Computed values

Ag1 Na1 S1 in P4/nmm, tetragonal
functional: DFT-r2SCAN
effective mass of electrons: 0.18 m₀

Pd5 Ti3 in P4/mmm, tetragonal, +0.8% biaxial strain parallel to (110)
functional: DFT-PBEsol
N(E) within ~0.2 eV of E_F: 0.687 states/eV per atom
total energy per atom referenced to zero strain: 2.072 meV atom⁻¹
average in-plane stress (tensile positive): 2.610 GPa